1. Pd2Si [P-62m], (0001) surface, ending in Pd3Si2 over Pd3Si: r2SCAN work function 4.50 eV; vs measured: Pd2Si (P-62m): work function 5.1 eV
2. cubic AsGa, complex of a nitrogen atom occupying an arsenic lattice site and a silicon atom occupying a gallium lattice site: r2SCAN metastable transition level above valence band (+1/0) 0.97 eV, metastable transition level above valence band (0/-1) 0.89 eV